Simulation summary

Sc$_{3}$Rh$_{2}$, (0001) film, approximately 11 Å thick, with Lu on the outermost Sc sites by MS1 -> work function 2.43 eV
Ga$_{3}$N$_{2}$As in P6$_{3}$mc, V$_\text{Ga}$[0] (next to 3 N), 48 atoms per supercell by r2SCAN (remark: doubtful) -> net spin moment of the cell 0.333 μB, largest spin moment on one atom 0.037 μB